DFT results

Y3As2Bi (P-3m1), P-3m1 order with 17% unlike pairs / HSE06 / calculated bandgap 0.0 eV
intermetallic Ba2Pt3CuSn4 (P-4m2), +1.5% [001] uniaxial strain / PBEsol / calculated bandgap 0.0 eV
Ga4Se3S (P63mc), +2.4% uniaxial strain along [1-100] / M06-2X / calculated bandgap 3.9 eV
nickel tantalate (Cmmm) / HSE06 (remark: not the ground state) / calculated bandgap 3.0 eV
V5S4Se6 (P3m1), -3.6% uniaxial strain along [1-100], other dimensions held / LDA / calculated bandgap 0.0 eV
intermetallic Pd5Ni (P-62m) / HSE06 / calculated bandgap 0.0 eV
cadmium germanium nitride (R-3m) / HSE06 (remark: doubtful) / calculated bandgap 0.3 eV
intermetallic TaW4Cr4 (I4/mmm), under an applied pressure of 9 GPa / r²SCAN+rVV10 / calculated bandgap 0.0 eV
TiFeN (P4/nmm) / SCAN / calculated bandgap 0.0 eV
C25H23NSe (C2) / DD-r²SCANH / calculated bandgap 3.7 eV
Rb3SeO4F (I4/mcm) / HSE06 / calculated bandgap 6.1 eV
ordered CuAl0.5In0.5O2 (R-3m) / HSE06 / calculated bandgap 2.0 eV
ordered Au3In0.5Al0.5 (P4/mmm) / HSE06 / calculated bandgap 0.0 eV
silver dicyanamide (Pnma), biaxially strained by -1.2% in the (100) plane / HSE12s / calculated bandgap 4.9 eV
tin nickel sulfide (SnNi4S4) (I-42m) / TASK / calculated bandgap 0.0 eV
SrMn2Te3 (P-3m1) / r²SCAN+SOC (remark: not the ground state) / calculated bandgap 0.4 eV